Simulation summary

Compound, Space group, Case, Functional, Remark, Result
Ba5CrN5, "C2/m, no. 12", "substitutional Na impurity at the Ba site (Na_Ba) (site 2 of 4), sublattice concentration 1/20", vdW-DF-cx, -, total spin moment per cell 1 Bohr magnetons; maximum local spin moment 0.086 Bohr magnetons
ZrNiSi, "P6_3mc, no. 186", "(11-20) slab, 8.0 Å thick", r2SCAN, doubtful: it includes the strain energy of another functional's geometry, surface energy per unit area 2.40 J/m²
Ir3Ni5Si8, Cm, "neutral Ir vacancy (6-fold site), 32-atom cell", PBEsol, -, DOS within ~0.4 eV of EF 0.249 states/eV per atom
Pt3NiAl4, "P4/mmm, no. 123", "neutral Pt-site vacancy (V_Pt) (14-fold site), 32-atom host supercell, chemical potentials taken from the elemental phases", MACE-MPA-0 (machine-learned potential), doubtful: it relaxed to a cell whose proportions differ from the given one's by over 8%, energy of formation 1.58 eV